Simulation summary

## CoPd5 [Cmmm, #65]
DFT (r2SCAN) results
volume: 14.5 Å³/atom

## TaNbB4 [P6/mmm, #191]
DFT (r2SCAN) results
volume: 9.2 Å³/atom